Formula, Symmetry, Functional, Remark, E_form [eV/atom], experiment
Na₂MgSiSe₄, I4̄2m, GGA-PBEsol, -, -0.9, -
V₃TaHf₂C₄, P3̄m1, optB86b-vdW, doubtful: it includes the strain energy of another functional's geometry, -0.5, -
Al₂Ca₃O₆, I4/mmm, GGA-PBEsol, -, -3.1, Al2Ca3O6 (Pa-3): formation enthalpy -3587.8 kJ/mol (298.15 K)
CoTaZrSi₂, I4̄m2, r²SCAN, -, -0.5, -